DFT results

Compound  Symmetry  Case  Method  Remark  Principal ¹⁷O hyperfine value (smallest in size) [MHz]  Principal ¹⁷O hyperfine value (middle in size) [MHz]  Principal ¹⁷O hyperfine value (largest in size) [MHz]  Core-polarization part of the isotropic ¹⁷O hyperfine coupling [MHz]
hafnium(IV) oxide  Pca2$_1$  Ta$_{\mathrm{Hf}}$-Si$_{\mathrm{Hf}}$, charge -2, spin 1/2, about C1 symmetry, nucleus: O with 1 Ta at 1.99 Å and 2 Hf at 2.05 to 2.15 Å, 1.99 Å from the atom with the most spin  HSE06 hybrid DFT  the electron may be partly the host's own  -2.53  4.45  7.07  0.16
α-aluminum(III) oxide  -  V$_{\mathrm{Al}}$-Hf$_{\mathrm{Al}}$, charge 0, spin 1, about C1 symmetry, nucleus: O with 4 Al at 1.85 to 2.10 Å, 5.55 Å from the atom with the most spin  HSE06 hybrid DFT  -  -5.57  -5.68  -42.5  10.0